Simulation summary

Task: estimate the r²SCAN result for Hf16Ni31HgAl16 in #119.
Answer: lowest zone-center optical phonon frequency 40 cm-1 and highest zone-centre vibrational wavenumber excluding the longitudinal-optical (LO) shift 318 cm-1

Q: What does r²SCAN+U+rVV10 give for Cu13O12(O2) in #2?
A: The lowest zone-center optical phonon frequency is 26 cm-1 and the highest zone-centre vibrational wavenumber excluding the longitudinal-optical (LO) shift is 803 cm-1.

Task: estimate the r²SCAN result for Ca4UON4 in #87.
Answer: lowest zone-center optical phonon frequency 166 cm-1 and highest zone-centre vibrational wavenumber excluding the longitudinal-optical (LO) shift 655 cm-1

Task: estimate the r²SCAN result for Na2Mg5HfTa4Ru4 in P4mm.
Answer: lowest zone-center optical phonon frequency 30 cm-1 and highest zone-centre vibrational wavenumber excluding the longitudinal-optical (LO) shift 290 cm-1

Task: estimate the r²SCAN result for Ba8Sr8Ca7GdMo8O47N in #1.
Answer: lowest zone-center optical phonon frequency 60 cm-1

Task: estimate the r²SCAN+U result for CaNdNiTaO6 in #2.
Answer: lowest zone-center optical phonon frequency 83 cm-1